Simulation summary

Within ωB97M-V//ωB97X-D3(BJ), the gas-phase addition MoO2Br2 + SiH4 → MoH(O)(SiH3O)Br2 (remark: not checked against measurements) is found to have an enthalpy of reaction at 298 K of -50.5 kJ mol⁻¹, a reaction Gibbs energy Δ_rG at 100 °C and 1 bar of -1.2 kJ mol⁻¹, a reaction Gibbs energy Δ_rG at 200 °C and 1 bar of 12.7 kJ mol⁻¹, a reaction Gibbs energy Δ_rG at 300 °C and 1 bar of 26.5 kJ mol⁻¹ and a reaction Gibbs energy Δ_rG at 400 °C and 1 bar of 40.3 kJ mol⁻¹.
the gas-phase abstraction pathway from NbCl5 + SiCl3 to NbCl4 + SiCl4 was studied in PW6B95-D3(BJ)//ωB97X-D3(BJ) (remark: the same calculation in ωB97M-V missed its lab check on transition metals' reaction enthalpies), where its enthalpy of reaction at 298 K equals -168.2 kJ mol⁻¹.
the gas-phase reaction HfI4 + Si(NH2)3 → HfI3 + SiI(NH2)3 (second reactant: a molecular model of a K centre, which is a threefold Si with an unpaired electron; surface modeled: silicon nitride) was studied in ωB97M-V//ωB97X-D3(BJ) (remark: not checked against measurements; the pair has a much lower bound form, so the molecule may stay on the site instead; strong spin-orbit coupling is left out), where its enthalpy of reaction at 298 K equals -9.8 kJ mol⁻¹, its reaction Gibbs energy Δ_rG at 100 °C and 1 bar equals -14.8 kJ mol⁻¹, its reaction Gibbs energy Δ_rG at 200 °C and 1 bar equals -16.9 kJ mol⁻¹, its reaction Gibbs energy Δ_rG at 300 °C and 1 bar equals -19.2 kJ mol⁻¹ and its reaction Gibbs energy Δ_rG at 400 °C and 1 bar equals -21.5 kJ mol⁻¹.
the gas-phase abstraction reaction of H atoms with MoF6 to give MoF5 and HF was studied in PBE0-D3(BJ)//ωB97X-D3(BJ) (remark: the same calculation in ωB97M-V missed its lab check on transition metals' reaction enthalpies), where its enthalpy of reaction at 298 K equals -196.6 kJ mol⁻¹.
the gas-phase reaction SiH3(OEt) → SiH3(OH) + C2H4 was studied in CCSD(T)//PBE0-D3(BJ) (remark: not checked against measurements), where its reaction enthalpy at 298 K equals 52.7 kJ mol⁻¹.
the gas-phase reaction Rh(allyl)(chd) + H2 → RhH(chd) + propene (chd: 1,3-cyclohexadiene) was studied in CCSD(T)//PBE0-D3(BJ) (remark: not checked against measurements), where its reaction enthalpy at 298 K equals 123.6 kJ mol⁻¹.
Within r²SCAN+rVV10//PBE0-D3(BJ), the gas-phase reaction Al(N(CH3)2)2Cp → AlH(N(CH3)2)Cp + CH3NCH2 (remark: not checked against measurements) is found to have a reaction enthalpy at 298 K of 152.4 kJ mol⁻¹.
the gas-phase reaction Al(NEtMe)3 + H2S → Al(NEtMe)2(SH) + HNEtMe was studied in r²SCAN-D4//PBE0-D3(BJ) (remark: not checked against measurements), where its reaction enthalpy at 298 K equals -34.0 kJ mol⁻¹.
the gas-phase reaction HfCpEt3 → HfCpHEt2 + C2H4 was studied in ωB97M(2)//PBE0-D3(BJ) (remark: not checked against measurements), where its reaction enthalpy at 298 K equals 112.7 kJ mol⁻¹.
Within ωB97M-V//ωB97X-D3(BJ), the gas-phase reaction CoCp(CO) + cyclo[NHSiH2NHSiH2] → CoH(cyclo[NSiH2NHSiH2])Cp(CO) (second reactant: a molecular model of a silazane ring of two Si; surface modeled: silicon nitride) (remark: not checked against measurements; a structure keeps a stray imaginary mode) is found to have an enthalpy of reaction at 298 K of 42.0 kJ mol⁻¹, a reaction Gibbs energy Δ_rG at 100 °C and 1 bar of 111.8 kJ mol⁻¹, a reaction Gibbs energy Δ_rG at 200 °C and 1 bar of 131.4 kJ mol⁻¹, a reaction Gibbs energy Δ_rG at 300 °C and 1 bar of 151.0 kJ mol⁻¹ and a reaction Gibbs energy Δ_rG at 400 °C and 1 bar of 170.6 kJ mol⁻¹.
the protonolysis reaction SiH3N(CH3)2(g) + HI(g) → SiH2IN(CH3)2(g) + H2(g) was studied in PW6B95-D3(BJ)//ωB97X-D3(BJ), where its enthalpy of reaction at 298 K equals -89.3 kJ mol⁻¹.
Within CCSD(T)//PBE0-D3(BJ), the gas-phase reaction ZnH(vinyl) → Zn + C2H4 (remark: not checked against measurements) is found to have a reaction enthalpy at 298 K of -21.8 kJ mol⁻¹.
the gas-phase reaction Al(NMe2)3 + HF → AlF(NMe2)2 + HNMe2 was studied in ωB97M(2)//PBE0-D3(BJ) (remark: not checked against measurements), where its reaction enthalpy at 298 K equals -101.1 kJ mol⁻¹.
Within ωB97M(2)//PBE0-D3(BJ), the gas-phase reaction AlH2I → AlHI + H (remark: not checked against measurements) is found to have a reaction enthalpy at 298 K of 346.5 kJ mol⁻¹.
the gas-phase reaction SeHEt → SeH2 + C2H4 was studied in ωB97M-V//PBE0-D3(BJ) (remark: not checked against measurements), where its reaction enthalpy at 298 K equals 86.5 kJ mol⁻¹, its Δ_rG (298 K, 1 bar) equals 47 kJ mol⁻¹, its Δ_rG (500 K, 1 bar) equals 20 kJ mol⁻¹ and its Δ_rG (700 K, 1 bar) equals -7 kJ mol⁻¹.
Within ωB97M-V//PBE0-D3(BJ), the gas-phase reaction SiEt4 → SiHEt3 + C2H4 (remark: not checked against measurements) is found to have a reaction enthalpy at 298 K of 131.0 kJ mol⁻¹, a Δ_rG (298 K, 1 bar) of 81 kJ mol⁻¹, a Δ_rG (500 K, 1 bar) of 45 kJ mol⁻¹ and a Δ_rG (700 K, 1 bar) of 11 kJ mol⁻¹.